Relaxed structures from a DFT study of interstitial Ti in SiC (P63mc); 4H polytype

They can include metastable forms, forms that only their symmetry keeps from distorting, and reference structures, such as a clean host or a free molecule. Many lattices were held, and may come from another functional. Learned potentials proposed many of the starting structures, and made any amorphous part.

A supercell with the defect (80 C, 80 Si and 1 Ti atoms, charge +4), relaxed in r2SCAN:
161
Lattice="-6.1558 10.6622 0 7.6948 -2.6655 -10.0772 -12.3116 -5.3311 0" pbc="T T T"
Si 0.005 -5.333 -10.074
Si -3.076 0.003 -10.073
Si -4.618 2.665 -10.07
Si -1.54 2.662 -10.071
Si -3.077 5.332 -10.071
Si -0.004 5.323 -10.076
C -6.136 -5.319 -8.174
C -3.096 -5.32 -8.177
C -4.616 -2.689 -8.173
C 1.558 -2.659 -8.191
C 4.626 -2.662 -8.188
C -7.787 -2.615 -8.237
C -1.444 -2.611 -8.236
C -9.242 -0.003 -8.197
C -6.157 -0.005 -8.187
C -3.078 -0.006 -8.185
C 0.014 0.013 -8.192
C 3.085 0.004 -8.19
C -10.775 2.562 -8.237
C -7.7 2.667 -8.187
C -4.619 2.665 -8.187
C -1.546 2.661 -8.189
C 1.525 2.671 -8.193
C -6.159 5.335 -8.186
C -3.078 5.332 -8.188
C -0.008 5.316 -8.191
Si -4.617 -6.397 -7.764
Si -6.312 -3.465 -7.762
Si -2.92 -3.464 -7.759
Si 0.05 -3.557 -7.56
Si -7.712 -0.853 -7.562
Si 1.54 -0.887 -7.558
Si -1.517 -0.843 -7.56
Si -9.213 1.747 -7.561
Si -6.149 1.781 -7.556
Si -3.08 1.783 -7.555
Si -0.007 1.786 -7.559
Si 3.028 1.772 -7.561
Si -4.61 4.44 -7.556
Si -1.547 4.433 -7.557
Si 1.531 4.439 -7.558
Si -3.074 7.103 -7.558
Si -0.029 7.068 -7.56
Si -4.615 -0.86 -7.548
Si 4.591 -0.903 -7.548
Si -7.669 4.429 -7.549
Ti -4.62 -4.442 -6.489
C -7.731 -6.24 -5.659
C -9.236 -3.558 -5.669
C -6.17 -3.546 -5.663
C -3.066 -3.548 -5.664
C -10.773 -0.888 -5.664
C -7.692 -0.886 -5.669
C -1.543 -0.885 -5.67
C 1.53 -0.889 -5.665
C -4.616 -0.85 -5.66
C -12.316 1.778 -5.669
C -9.231 1.779 -5.669
C -6.153 1.78 -5.665
C -3.076 1.785 -5.664
C -0.002 1.778 -5.665
C -10.772 4.431 -5.662
C -7.662 4.426 -5.663
C -4.61 4.44 -5.664
C -1.538 4.444 -5.664
C -6.155 7.105 -5.671
C -3.083 7.101 -5.666
Si -7.751 -2.636 -5.022
Si -1.484 -2.633 -5.024
Si -9.244 -0.006 -5.034
Si -6.168 0.024 -5.027
Si -3.059 0.031 -5.028
Si 0.003 0.009 -5.037
Si 3.044 0.001 -5.027
Si -10.775 2.603 -5.02
Si -7.681 2.645 -5.028
Si -4.611 2.668 -5.035
Si -1.537 2.671 -5.041
Si 1.528 2.669 -5.039
Si -6.121 5.332 -5.03
Si -3.074 5.325 -5.038
Si -0.003 5.32 -5.04
Si -4.609 8 -5.039
Si -1.556 7.966 -5.027
Si -6.29 -5.406 -4.923
Si -4.615 -2.514 -4.923
Si -9.103 5.258 -4.925
C -10.771 -2.667 -3.152
C -12.311 0.001 -3.152
C -6.153 0 -3.15
C -0.002 -0.002 -3.15
C -7.693 2.667 -3.151
C -4.616 2.665 -3.15
C -1.539 2.665 -3.152
C -6.156 5.331 -3.153
C -7.702 7.991 -3.155
C -4.616 7.996 -3.158
C -9.237 -5.332 -3.146
C -7.69 -2.669 -3.149
C -4.617 -2.659 -3.109
C -9.23 0.002 -3.148
C -3.075 0.001 -3.147
C -13.852 2.662 -3.146
C -10.773 2.67 -3.148
C -12.318 5.326 -3.107
C -9.23 5.326 -3.11
C -3.079 5.33 -3.15
Si -10.776 -4.444 -2.526
Si -7.718 -4.438 -2.494
Si -12.313 -1.779 -2.542
Si -9.239 -1.776 -2.525
Si -6.171 -1.76 -2.494
Si -3.059 -1.76 -2.496
Si -13.853 0.883 -2.526
Si -10.773 0.881 -2.524
Si -7.685 0.893 -2.524
Si -4.613 0.894 -2.516
Si -1.537 0.893 -2.527
Si -12.318 3.529 -2.494
Si -9.226 3.53 -2.495
Si -15.394 3.55 -2.517
Si -6.148 3.554 -2.517
Si -3.078 3.552 -2.53
Si -10.772 6.219 -2.49
Si -7.672 6.223 -2.498
Si -4.617 6.222 -2.532
Si -6.149 8.881 -2.531
C -10.774 -4.447 -0.623
C -12.309 -1.777 -0.638
C -9.229 -1.775 -0.624
C -6.157 -1.775 -0.615
C -13.852 0.887 -0.622
C -10.768 0.889 -0.623
C -7.673 0.9 -0.639
C -4.61 0.89 -0.625
C -1.536 0.887 -0.623
C -9.233 3.549 -0.616
C -15.39 3.553 -0.623
C -12.311 3.55 -0.614
C -6.151 3.557 -0.626
C -3.077 3.555 -0.624
C -13.853 6.221 -0.614
C -10.774 6.219 -0.618
C -7.698 6.217 -0.62
C -4.633 6.226 -0.643
C -9.231 8.886 -0.616
C -6.16 8.865 -0.644
Si -10.774 -2.666 -0.054
Si -12.311 -0.003 -0.053
Si -9.2 0.018 -0.06
Si -0.002 -0.034 -0.063
Si -1.537 2.667 -0.055
Si -3.107 5.345 -0.064
Si -6.144 0.004 -0.002
Si -3.081 0 -0.002
Si -13.853 2.668 -0.002
Si -7.685 2.672 -0.002
Si -4.62 2.663 -0.007
Si -15.387 5.326 -0.002
Si -6.161 5.33 -0.004
Si -4.619 7.994 -0.013
